one Cu atom filling a single Ti vacancy 3.1 Å beneath the Si/Ti-terminated (210) facet of TiSi, axes b < c < a / RPBE on rescaled rev-vdW-DF2 geometries (remark: the same calculation in rev-vdW-DF2 missed its lab check on pure metals) / reaction energy ΔE for host + Cu(s) → Cu-substituted host + Ti(s): 2.59 eV / impurity segregation energy, E(this site) − E(same site type 5.1 Å deep): -0.16 eV